Computed values

Formula, System, Functional, Remark, E_seg vs. slab center (negative favors segregation) [eV per La]
T-phase (P42/nmc) Hf₀.₅Zr₀.₅O₂ (101) film with 6 layers of metal ions and vacuum on both sides, "indexed on a 3.6 × 3.6 × 5.2 Å cell, Hf and Zr in alternate planes, bare, doped with 1 La for Hf and 1 interstitial H per 45 Å² cell, dopants in the second cation layer", r²SCAN+rVV10, this method missed its lab check; the doped film is only metastable; the doped film is only metastable with the dopants in the middle, -0.360
unsupported 6-cation-layer (100) slab cleaved from ferroelectric o-HfO₂ (Pca21), "polar axis c, 1×2 cell, bare, doped with 1 La for Hf and 1 interstitial H per 51 Å² cell, dopants in the outermost cation layer", PBEsol on r²SCAN+rVV10 geometries, the same calculation in r2SCAN+rVV10 missed its lab check; the doped film is only metastable; the doped film is only metastable with the dopants in the middle, -2.568
T-phase (P42/nmc) ZrO₂ (101) film with 6 layers of metal ions and vacuum on both sides, "indexed on a 3.6 × 3.6 × 5.2 Å cell, bare, doped with 1 La for Zr and 1 interstitial H per 45 Å² cell, dopants in the second cation layer", r²SCAN+rVV10, this method missed its lab check, -0.338